Calculated properties

Q: What does HSE06-D3(BJ)//r²SCAN+rVV10 give for the etch step (*O)2SiF2 + CF2(g) → (*O)SiF2-CF2-*O (CF2 inserting into the Si-O back bond) on α-quartz SiO2(0001) with 9.7 geminal silanols per nm² (1.44 nm² cell)?
A: The theoretical gap of the thin slab with its surface states (before the step) is 7.41 eV, the highest occupied level of the slab (before the step, relative to vacuum) is -9.11 eV, the lowest unoccupied level of the slab (before the step, relative to vacuum) is -1.70 eV, the theoretical gap of the thin slab with its surface states (at the transition state) is 6.89 eV and the theoretical gap of the thin slab with its surface states (with the products adsorbed) is 7.38 eV.

Q: What does r²SCAN+rVV10 give for the etch step (*N)2(*NH)HfF + HF(g) → (*N)2HfF2···*NH2 (HF adding across the Hf-N back bond (to *NH); Hf in place of the reacting Si atom; the site also has a dative bond to *NH) on (0001) surface of β-Si3N4 terminated by NH2 (6.0 nm⁻²) and NH (6.0 nm⁻²) (1.50 nm² cell)?
A: The theoretical gap of the thin slab with its surface states (before the step) is 3.85 eV, the theoretical gap of the thin slab with its surface states (at the transition state) is 3.86 eV and the theoretical gap of the thin slab with its surface states (with the products adsorbed) is 3.99 eV.